DFT-PBEsol gives Ba<sub>2</sub>O<sub>9</sub>SrTi<sub>3</sub> (space group No. 8) (strained +3% in shear between [001] and [100]) (remark: doubtful) a hole mass (harmonic mean over directions) of 1.333 m_e.

DFT-PBEsol gives silver metavanadate (space group No. 148) a hole mass (harmonic mean over directions) of 1.914 m_e.